First-principles data

At the r2SCAN+rVV10 shifted to the HSE06 gap level, the calcium indium plutonium bromide CaInPuBr6 [P-31c, No. 163] shows an ordinary index no at 589 nm (E ⊥ c) of 1.92 and a refractive index for 589 nm light polarised parallel to the c-axis of 1.89.
According to r2SCAN shifted to the HSE06 gap, the cesium yttrium beryllium fluoride CsYBeF6 [P21/m, No. 11] has a refractive index at 589 nm for light polarized almost perpendicular to the bc plane of 1.49, an index of refraction at 589 nm for light polarized 9° from the c-axis of 1.49 and a nb(589 nm) of 1.50.